Relaxed structures from a DFT study of CH4 adsorbed on fluorinated rutile GeO2(110), with 5.6 terminal F and 5.6 bridging F per nm²

They can include metastable forms and reference structures, such as a clean host or a free molecule. Learned potentials proposed many of the starting structures, and made any amorphous part.

A slab (CF24Ge48H4O84), relaxed in r2SCAN+rVV10 with the first 78 atoms held:
161
Lattice="10.6193 0 0 3.3333 10.0826 0 0 0 30" pbc="T T F"
F 0.001 0 5
F 2.326 1.68 5
F 4.652 3.361 5
F 6.977 5.042 5
F 9.302 6.722 5
F 11.627 8.402 5
F 6.473 0.841 5.663
F 8.798 2.521 5.663
F 11.123 4.201 5.662
F 2.83 5.882 5.662
F 5.155 7.562 5.662
F 7.481 9.243 5.663
Ge 0 0.001 6.717
Ge 2.326 1.681 6.717
Ge 4.651 3.361 6.717
Ge 6.977 5.042 6.717
Ge 9.302 6.722 6.717
Ge 11.627 8.403 6.717
O 8.725 0.173 6.83
O 4.22 1.508 6.831
O 11.05 1.853 6.83
O 6.546 3.189 6.831
O 2.756 3.534 6.83
O 8.871 4.869 6.831
O 5.082 5.214 6.83
O 11.197 6.55 6.83
O 7.407 6.895 6.83
O 2.903 8.23 6.83
O 9.733 8.575 6.83
O 5.228 9.91 6.83
Ge 5.31 0.001 6.934
Ge 7.635 1.681 6.933
Ge 9.961 3.361 6.933
Ge 1.667 5.042 6.933
Ge 3.992 6.722 6.933
Ge 6.318 8.403 6.933
O 6.473 0.841 8.081
O 8.798 2.521 8.082
O 11.123 4.201 8.081
O 2.829 5.882 8.081
O 5.155 7.562 8.081
O 7.48 9.243 8.081
O 0.001 0 8.687
O 2.326 1.681 8.687
O 4.651 3.361 8.687
O 6.977 5.042 8.687
O 9.302 6.722 8.687
O 11.628 8.402 8.687
Ge 1.163 0.841 9.883
Ge 3.489 2.521 9.883
Ge 5.814 4.201 9.883
Ge 8.139 5.882 9.883
Ge 10.465 7.562 9.883
Ge 12.79 9.243 9.883
O 8.341 0.704 9.957
Ge 6.473 0.841 10.008
O 4.604 0.977 9.957
O 10.666 2.385 9.957
Ge 8.798 2.521 10.009
O 6.93 2.657 9.957
O 2.373 4.065 9.957
Ge 11.123 4.201 10.009
O 9.255 4.338 9.958
O 4.698 5.745 9.957
Ge 2.83 5.882 10.008
O 11.581 6.018 9.957
O 7.023 7.426 9.957
Ge 5.155 7.562 10.008
O 3.287 7.699 9.958
O 9.349 9.106 9.957
Ge 7.481 9.243 10.008
O 5.612 9.379 9.957
O 0 0.001 11.112
O 2.326 1.681 11.112
O 4.651 3.361 11.112
O 6.976 5.042 11.112
O 9.302 6.722 11.112
O 11.627 8.403 11.112
O 6.473 0.841 11.885
O 8.798 2.521 11.885
O 11.124 4.201 11.885
O 2.83 5.882 11.885
O 5.155 7.562 11.885
O 7.48 9.243 11.885
Ge 0 0.001 12.987
O 8.751 0.137 13.039
O 4.194 1.544 13.04
Ge 2.326 1.681 12.988
O 11.077 1.817 13.039
O 6.519 3.225 13.039
Ge 4.651 3.361 12.988
O 2.783 3.497 13.039
O 8.845 4.905 13.039
Ge 6.976 5.041 12.988
O 5.108 5.178 13.039
O 11.17 6.586 13.039
Ge 9.302 6.722 12.988
O 7.434 6.858 13.039
O 2.877 8.266 13.039
Ge 11.627 8.402 12.988
O 9.759 8.539 13.038
O 5.202 9.947 13.039
Ge 5.31 0 13.112
Ge 7.636 1.681 13.113
Ge 9.961 3.361 13.113
Ge 1.667 5.042 13.112
Ge 3.992 6.722 13.112
Ge 6.318 8.402 13.112
O 6.473 0.84 14.308
O 8.798 2.521 14.308
O 11.124 4.201 14.309
O 2.829 5.882 14.308
O 5.155 7.562 14.308
O 7.481 9.242 14.308
O 0 0.001 14.913
O 2.326 1.681 14.914
O 4.651 3.361 14.914
O 6.976 5.042 14.913
O 9.302 6.723 14.913
O 11.627 8.403 14.912
Ge 1.163 0.841 16.061
Ge 3.488 2.521 16.062
Ge 5.814 4.201 16.061
Ge 8.139 5.882 16.06
Ge 10.465 7.563 16.062
Ge 12.79 9.243 16.06
O 8.367 0.669 16.165
O 4.578 1.013 16.166
O 10.693 2.349 16.167
O 6.903 2.693 16.166
O 2.398 4.03 16.167
O 9.228 4.373 16.163
O 4.724 5.709 16.167
O 11.553 6.055 16.165
O 7.049 7.39 16.165
O 3.262 7.735 16.163
O 9.376 9.069 16.169
O 5.586 9.416 16.166
Ge 6.473 0.84 16.278
Ge 8.798 2.521 16.278
Ge 11.123 4.202 16.277
Ge 2.829 5.883 16.277
Ge 5.155 7.562 16.277
Ge 7.48 9.242 16.277
F 0.001 0.001 17.331
F 2.326 1.681 17.333
F 4.651 3.36 17.332
F 6.976 5.041 17.331
F 9.297 6.716 17.328
F 11.635 8.405 17.327
F 6.473 0.838 17.995
F 8.798 2.521 17.995
F 11.12 4.207 17.995
F 2.826 5.886 17.995
F 5.156 7.563 17.994
F 7.482 9.241 17.995
H 9.779 8.467 19.445
H 10.817 7.018 19.648
C 10.379 7.884 20.143
H 11.175 8.51 20.542
H 9.745 7.544 20.958

A slab (CF24Ge48H4O84), relaxed in r2SCAN+rVV10 with the first 78 atoms held:
161
Lattice="10.6193 0 0 3.3333 10.0826 0 0 0 30" pbc="T T F"
F 0.001 0 5
F 2.326 1.68 5
F 4.652 3.361 5
F 6.977 5.042 5
F 9.302 6.722 5
F 11.627 8.402 5
F 6.473 0.841 5.663
F 8.798 2.521 5.663
F 11.123 4.201 5.662
F 2.83 5.882 5.662
F 5.155 7.562 5.662
F 7.481 9.243 5.663
Ge 0 0.001 6.717
Ge 2.326 1.681 6.717
Ge 4.651 3.361 6.717
Ge 6.977 5.042 6.717
Ge 9.302 6.722 6.717
Ge 11.627 8.403 6.717
O 8.725 0.173 6.83
O 4.22 1.508 6.831
O 11.05 1.853 6.83
O 6.546 3.189 6.831
O 2.756 3.534 6.83
O 8.871 4.869 6.831
O 5.082 5.214 6.83
O 11.197 6.55 6.83
O 7.407 6.895 6.83
O 2.903 8.23 6.83
O 9.733 8.575 6.83
O 5.228 9.91 6.83
Ge 5.31 0.001 6.934
Ge 7.635 1.681 6.933
Ge 9.961 3.361 6.933
Ge 1.667 5.042 6.933
Ge 3.992 6.722 6.933
Ge 6.318 8.403 6.933
O 6.473 0.841 8.081
O 8.798 2.521 8.082
O 11.123 4.201 8.081
O 2.829 5.882 8.081
O 5.155 7.562 8.081
O 7.48 9.243 8.081
O 0.001 0 8.687
O 2.326 1.681 8.687
O 4.651 3.361 8.687
O 6.977 5.042 8.687
O 9.302 6.722 8.687
O 11.628 8.402 8.687
Ge 1.163 0.841 9.883
Ge 3.489 2.521 9.883
Ge 5.814 4.201 9.883
Ge 8.139 5.882 9.883
Ge 10.465 7.562 9.883
Ge 12.79 9.243 9.883
O 8.341 0.704 9.957
Ge 6.473 0.841 10.008
O 4.604 0.977 9.957
O 10.666 2.385 9.957
Ge 8.798 2.521 10.009
O 6.93 2.657 9.957
O 2.373 4.065 9.957
Ge 11.123 4.201 10.009
O 9.255 4.338 9.958
O 4.698 5.745 9.957
Ge 2.83 5.882 10.008
O 11.581 6.018 9.957
O 7.023 7.426 9.957
Ge 5.155 7.562 10.008
O 3.287 7.699 9.958
O 9.349 9.106 9.957
Ge 7.481 9.243 10.008
O 5.612 9.379 9.957
O 0 0.001 11.112
O 2.326 1.681 11.112
O 4.651 3.361 11.112
O 6.976 5.042 11.112
O 9.302 6.722 11.112
O 11.627 8.403 11.112
O 6.473 0.841 11.885
O 8.798 2.521 11.885
O 11.123 4.201 11.885
O 2.83 5.882 11.885
O 5.155 7.562 11.885
O 7.48 9.243 11.885
Ge 0 0.001 12.988
O 8.751 0.137 13.039
O 4.194 1.545 13.04
Ge 2.326 1.681 12.988
O 11.077 1.817 13.039
O 6.519 3.225 13.039
Ge 4.651 3.361 12.988
O 2.783 3.497 13.039
O 8.845 4.905 13.039
Ge 6.976 5.042 12.988
O 5.108 5.178 13.039
O 11.17 6.586 13.038
Ge 9.302 6.722 12.988
O 7.434 6.858 13.039
O 2.876 8.267 13.039
Ge 11.627 8.403 12.988
O 9.759 8.539 13.038
O 5.202 9.947 13.039
Ge 5.31 0 13.112
Ge 7.635 1.681 13.112
Ge 9.961 3.361 13.113
Ge 1.667 5.042 13.112
Ge 3.992 6.722 13.112
Ge 6.318 8.402 13.112
O 6.473 0.84 14.308
O 8.798 2.521 14.308
O 11.124 4.202 14.309
O 2.83 5.882 14.308
O 5.155 7.562 14.308
O 7.481 9.243 14.308
O 0 0.001 14.913
O 2.326 1.681 14.914
O 4.651 3.362 14.915
O 6.976 5.042 14.913
O 9.302 6.723 14.912
O 11.626 8.403 14.913
Ge 1.163 0.841 16.062
Ge 3.488 2.522 16.062
Ge 5.813 4.202 16.062
Ge 8.139 5.882 16.059
Ge 10.464 7.563 16.063
Ge 12.79 9.243 16.059
O 8.367 0.669 16.165
O 4.578 1.013 16.166
O 10.693 2.349 16.167
O 6.903 2.694 16.166
O 2.398 4.03 16.167
O 9.228 4.373 16.163
O 4.724 5.709 16.167
O 11.554 6.056 16.166
O 7.049 7.39 16.165
O 3.261 7.735 16.163
O 9.375 9.07 16.169
O 5.586 9.416 16.165
Ge 6.473 0.841 16.276
Ge 8.798 2.521 16.277
Ge 11.123 4.202 16.278
Ge 2.829 5.883 16.277
Ge 5.155 7.563 16.277
Ge 7.48 9.243 16.278
F 0 0.001 17.331
F 2.326 1.681 17.333
F 4.651 3.361 17.333
F 6.976 5.042 17.331
F 9.297 6.717 17.327
F 11.634 8.406 17.328
F 6.473 0.841 17.995
F 8.797 2.522 17.994
F 11.121 4.206 17.995
F 2.826 5.886 17.995
F 5.155 7.563 17.994
F 7.48 9.243 17.995
H 9.869 8.644 19.472
H 10.807 7.132 19.695
C 10.042 7.783 20.116
H 9.113 7.227 20.229
H 10.373 8.132 21.092

A slab (CF24Ge48H4O84), relaxed in r2SCAN+rVV10 with the first 78 atoms held:
161
Lattice="10.6193 0 0 3.3333 10.0826 0 0 0 30" pbc="T T F"
F 0.001 0 5
F 2.326 1.68 5
F 4.652 3.361 5
F 6.977 5.042 5
F 9.302 6.722 5
F 11.627 8.402 5
F 6.473 0.841 5.663
F 8.798 2.521 5.663
F 11.123 4.201 5.662
F 2.83 5.882 5.662
F 5.155 7.562 5.662
F 7.481 9.243 5.663
Ge 0 0.001 6.717
Ge 2.326 1.681 6.717
Ge 4.651 3.361 6.717
Ge 6.977 5.042 6.717
Ge 9.302 6.722 6.717
Ge 11.627 8.403 6.717
O 8.725 0.173 6.83
O 4.22 1.508 6.831
O 11.05 1.853 6.83
O 6.546 3.189 6.831
O 2.756 3.534 6.83
O 8.871 4.869 6.831
O 5.082 5.214 6.83
O 11.197 6.55 6.83
O 7.407 6.895 6.83
O 2.903 8.23 6.83
O 9.733 8.575 6.83
O 5.228 9.91 6.83
Ge 5.31 0.001 6.934
Ge 7.635 1.681 6.933
Ge 9.961 3.361 6.933
Ge 1.667 5.042 6.933
Ge 3.992 6.722 6.933
Ge 6.318 8.403 6.933
O 6.473 0.841 8.081
O 8.798 2.521 8.082
O 11.123 4.201 8.081
O 2.829 5.882 8.081
O 5.155 7.562 8.081
O 7.48 9.243 8.081
O 0.001 0 8.687
O 2.326 1.681 8.687
O 4.651 3.361 8.687
O 6.977 5.042 8.687
O 9.302 6.722 8.687
O 11.628 8.402 8.687
Ge 1.163 0.841 9.883
Ge 3.489 2.521 9.883
Ge 5.814 4.201 9.883
Ge 8.139 5.882 9.883
Ge 10.465 7.562 9.883
Ge 12.79 9.243 9.883
O 8.341 0.704 9.957
Ge 6.473 0.841 10.008
O 4.604 0.977 9.957
O 10.666 2.385 9.957
Ge 8.798 2.521 10.009
O 6.93 2.657 9.957
O 2.373 4.065 9.957
Ge 11.123 4.201 10.009
O 9.255 4.338 9.958
O 4.698 5.745 9.957
Ge 2.83 5.882 10.008
O 11.581 6.018 9.957
O 7.023 7.426 9.957
Ge 5.155 7.562 10.008
O 3.287 7.699 9.958
O 9.349 9.106 9.957
Ge 7.481 9.243 10.008
O 5.612 9.379 9.957
O 0 0.001 11.112
O 2.326 1.681 11.112
O 4.651 3.361 11.112
O 6.976 5.042 11.112
O 9.302 6.722 11.112
O 11.627 8.403 11.112
O 6.473 0.841 11.885
O 8.798 2.521 11.885
O 11.124 4.201 11.885
O 2.83 5.882 11.885
O 5.155 7.562 11.885
O 7.481 9.243 11.885
Ge 0 0 12.988
O 8.751 0.137 13.039
O 4.194 1.544 13.04
Ge 2.326 1.681 12.988
O 11.077 1.817 13.039
O 6.519 3.225 13.039
Ge 4.651 3.361 12.988
O 2.783 3.497 13.04
O 8.845 4.905 13.039
Ge 6.976 5.041 12.988
O 5.108 5.178 13.039
O 11.17 6.586 13.038
Ge 9.302 6.722 12.988
O 7.434 6.858 13.039
O 2.877 8.266 13.039
Ge 11.627 8.402 12.988
O 9.759 8.539 13.038
O 5.202 9.947 13.039
Ge 5.31 0 13.112
Ge 7.636 1.68 13.112
Ge 9.961 3.361 13.113
Ge 1.667 5.042 13.112
Ge 3.992 6.722 13.112
Ge 6.318 8.402 13.112
O 6.473 0.84 14.308
O 8.798 2.521 14.308
O 11.124 4.201 14.308
O 2.83 5.882 14.308
O 5.155 7.562 14.308
O 7.481 9.242 14.308
O 0.001 0.001 14.913
O 2.326 1.681 14.915
O 4.651 3.361 14.915
O 6.976 5.041 14.913
O 9.302 6.723 14.912
O 11.627 8.402 14.913
Ge 1.163 0.841 16.062
Ge 3.488 2.521 16.062
Ge 5.814 4.201 16.062
Ge 8.139 5.881 16.059
Ge 10.465 7.562 16.063
Ge 12.79 9.243 16.059
O 8.367 0.669 16.164
O 4.579 1.012 16.166
O 10.693 2.348 16.166
O 6.903 2.693 16.166
O 2.398 4.029 16.167
O 9.229 4.372 16.163
O 4.724 5.709 16.166
O 11.554 6.055 16.166
O 7.049 7.39 16.164
O 3.262 7.735 16.163
O 9.376 9.069 16.168
O 5.586 9.416 16.166
Ge 6.473 0.84 16.277
Ge 8.798 2.521 16.277
Ge 11.123 4.202 16.278
Ge 2.83 5.882 16.277
Ge 5.155 7.562 16.277
Ge 7.481 9.242 16.278
F 0.001 0 17.331
F 2.326 1.681 17.333
F 4.651 3.361 17.333
F 6.976 5.041 17.331
F 9.297 6.716 17.326
F 11.634 8.406 17.328
F 6.474 0.838 17.995
F 8.798 2.521 17.994
F 11.121 4.205 17.995
F 2.827 5.885 17.995
F 5.155 7.562 17.994
F 7.482 9.242 17.995
H 9.888 8.559 19.483
H 10.865 7.066 19.662
C 10.097 7.694 20.112
H 9.184 7.116 20.242
H 10.446 8.039 21.082

A slab (CF24Ge48H4O84), relaxed in r2SCAN+rVV10 with the first 78 atoms held:
161
Lattice="10.6193 0 0 3.3333 10.0826 0 0 0 30" pbc="T T F"
F 0.001 0 5
F 2.326 1.68 5
F 4.652 3.361 5
F 6.977 5.042 5
F 9.302 6.722 5
F 11.627 8.402 5
F 6.473 0.841 5.663
F 8.798 2.521 5.663
F 11.123 4.201 5.662
F 2.83 5.882 5.662
F 5.155 7.562 5.662
F 7.481 9.243 5.663
Ge 0 0.001 6.717
Ge 2.326 1.681 6.717
Ge 4.651 3.361 6.717
Ge 6.977 5.042 6.717
Ge 9.302 6.722 6.717
Ge 11.627 8.403 6.717
O 8.725 0.173 6.83
O 4.22 1.508 6.831
O 11.05 1.853 6.83
O 6.546 3.189 6.831
O 2.756 3.534 6.83
O 8.871 4.869 6.831
O 5.082 5.214 6.83
O 11.197 6.55 6.83
O 7.407 6.895 6.83
O 2.903 8.23 6.83
O 9.733 8.575 6.83
O 5.228 9.91 6.83
Ge 5.31 0.001 6.934
Ge 7.635 1.681 6.933
Ge 9.961 3.361 6.933
Ge 1.667 5.042 6.933
Ge 3.992 6.722 6.933
Ge 6.318 8.403 6.933
O 6.473 0.841 8.081
O 8.798 2.521 8.082
O 11.123 4.201 8.081
O 2.829 5.882 8.081
O 5.155 7.562 8.081
O 7.48 9.243 8.081
O 0.001 0 8.687
O 2.326 1.681 8.687
O 4.651 3.361 8.687
O 6.977 5.042 8.687
O 9.302 6.722 8.687
O 11.628 8.402 8.687
Ge 1.163 0.841 9.883
Ge 3.489 2.521 9.883
Ge 5.814 4.201 9.883
Ge 8.139 5.882 9.883
Ge 10.465 7.562 9.883
Ge 12.79 9.243 9.883
O 8.341 0.704 9.957
Ge 6.473 0.841 10.008
O 4.604 0.977 9.957
O 10.666 2.385 9.957
Ge 8.798 2.521 10.009
O 6.93 2.657 9.957
O 2.373 4.065 9.957
Ge 11.123 4.201 10.009
O 9.255 4.338 9.958
O 4.698 5.745 9.957
Ge 2.83 5.882 10.008
O 11.581 6.018 9.957
O 7.023 7.426 9.957
Ge 5.155 7.562 10.008
O 3.287 7.699 9.958
O 9.349 9.106 9.957
Ge 7.481 9.243 10.008
O 5.612 9.379 9.957
O 0 0.001 11.112
O 2.326 1.681 11.112
O 4.651 3.361 11.112
O 6.976 5.042 11.112
O 9.302 6.722 11.112
O 11.627 8.403 11.112
O 6.473 0.841 11.884
O 8.798 2.521 11.885
O 11.123 4.201 11.885
O 2.83 5.882 11.885
O 5.155 7.562 11.885
O 7.481 9.243 11.885
Ge 0 0.001 12.988
O 8.751 0.137 13.039
O 4.194 1.545 13.039
Ge 2.326 1.681 12.988
O 11.076 1.817 13.038
O 6.52 3.225 13.039
Ge 4.651 3.361 12.988
O 2.783 3.498 13.039
O 8.845 4.905 13.04
Ge 6.976 5.042 12.988
O 5.108 5.178 13.039
O 11.17 6.586 13.039
Ge 9.302 6.722 12.988
O 7.434 6.858 13.039
O 2.876 8.266 13.039
Ge 11.627 8.402 12.988
O 9.759 8.539 13.039
O 5.202 9.947 13.038
Ge 5.31 0 13.112
Ge 7.635 1.681 13.112
Ge 9.961 3.361 13.113
Ge 1.667 5.041 13.113
Ge 3.992 6.722 13.112
Ge 6.318 8.403 13.112
O 6.473 0.84 14.308
O 8.798 2.521 14.309
O 11.123 4.201 14.309
O 2.83 5.882 14.308
O 5.155 7.562 14.308
O 7.48 9.242 14.308
O 0.001 0.001 14.913
O 2.325 1.681 14.912
O 4.652 3.362 14.914
O 6.977 5.042 14.915
O 9.302 6.722 14.915
O 11.627 8.402 14.913
Ge 1.163 0.841 16.063
Ge 3.489 2.521 16.059
Ge 5.814 4.202 16.062
Ge 8.139 5.882 16.062
Ge 10.464 7.562 16.062
Ge 12.79 9.242 16.059
O 8.366 0.668 16.165
O 4.579 1.013 16.163
O 10.693 2.348 16.168
O 6.904 2.694 16.166
O 2.399 4.03 16.165
O 9.229 4.373 16.167
O 4.725 5.71 16.167
O 11.554 6.054 16.166
O 7.049 7.39 16.167
O 3.26 7.734 16.163
O 9.375 9.07 16.166
O 5.585 9.416 16.166
Ge 6.472 0.841 16.277
Ge 8.798 2.521 16.277
Ge 11.124 4.201 16.278
Ge 2.83 5.882 16.277
Ge 5.154 7.563 16.277
Ge 7.48 9.244 16.278
F 2.332 1.684 17.327
F 4.652 3.361 17.332
F 6.977 5.042 17.333
F 9.301 6.722 17.333
F 11.627 8.402 17.331
F 13.948 10.078 17.328
F 6.472 0.841 17.994
F 8.8 2.519 17.995
F 11.124 4.201 17.995
F 2.829 5.882 17.994
F 5.153 7.567 17.995
F 7.478 9.246 17.995
H 11.005 1.709 19.489
H 1.504 0.319 19.664
C 1.144 1.242 20.117
H 1.976 1.93 20.247
H 0.709 1.014 21.087
